First-principles data

Q: What does optB88-vdW//r²SCAN+rVV10 give for HfCl4 adsorbed on a full inhibitor layer of trimethoxy(phenyl)silane (bound by SiPh(OMe)3 + H* → SiC8H11O2* + CH4O; 2.5 per nm²) on amorphous HfO$_2$ with 6.7 OH/nm² (slab cell with a surface area of 1.19 nm²) (remark: not checked against measurements; one patch of a glass that a learned potential made)?
A: The energy change on adsorption of the intact molecule (negative if bound) is -0.97 eV.

Q: What does optB88-vdW//r²SCAN+rVV10 give for MoCl5 adsorbed on a full inhibitor layer of acetylacetone (enol) (bound by Hacac → C5H7O2* + ½ H2; 2.5 per nm²) on Ru(0001) (clean surface) (slab cell with a surface area of 1.57 nm²) (remark: not checked against measurements; it binds more strongly between the inhibitors; the adsorbed precursor is ionized, so this holds only at about one per cell)?
A: The energy change on adsorption of the intact molecule (negative if bound) is -1.78 eV.

Task: estimate the HSE06-D3(BJ)//r²SCAN+rVV10 result for bis(tert-butylimido)bis(dimethylamido)molybdenum adsorbed on a full inhibitor layer of butylphosphonic acid (bound by BuPO3H2 + OH* → PC4H10O3* + H2O; 3.4 per nm²) on amorphous SiO$_2$ with 4.1 OH/nm² (slab cell with a surface area of 1.45 nm²) (remark: not checked against measurements; one patch of a glass that a learned potential made; the slab has a lower form).
Answer: energy change on adsorption of the intact molecule (negative if bound) -0.99 eV

Task: estimate the r²SCAN+rVV10 result for Mo(CO)6 adsorbed on a full inhibitor layer of benzotriazole (bound by benzotriazole + NH2* → C6H4N3* + NH3; 3.4 per nm²), less one molecule per cell, on non-crystalline Si$_3$N$_4$ with 4.3 surface NH$_2$ and 4.3 surface NH per square nanometer (slab cell with a surface area of 1.16 nm²) (remark: not checked against measurements; one patch of a glass that a learned potential made; the slab has a lower form).
Answer: energy change on adsorption of the intact molecule (negative if bound) -0.69 eV